Calculated properties

La-substituted m-phase ZrO2 (P21/c) with a La cation fraction of 6.25% and a compensating O-vacancy fraction of 1.56%, on a (001) polar-phase template at -1% epitaxial strain, in its own energetically favored orientation, one Zr30La2O63 quasirandom configuration; r²SCAN (remark: not checked against measurements); mean static permittivity (at fixed strain) 20.5; static permittivity normal to the film (at fixed strain, with its long axis along the film's normal and its twofold axis in the film's plane) 17.5; mean optical permittivity 4.86; lowest principal static permittivity (at fixed strain) 17.3; middle principal static permittivity (at fixed strain) 21.9; highest principal static permittivity (at fixed strain) 22.4
rutile TiO2, film orientation: (001), strain: 50% of full match to RhO2, space group: P42/mnm, axes: ideal rutile cell with a ≤ b, single domain, temperature: 0 K, fixed strain; LDA (remark: the same calculation in r2SCAN+rVV10 missed its lab check; functionals disagree over twofold along one direction; undoped rutile TiO2 comes out much too soft); mean static permittivity 183; static permittivity normal to the film 242; static permittivity along a 154; static permittivity along b 154; static permittivity along c 242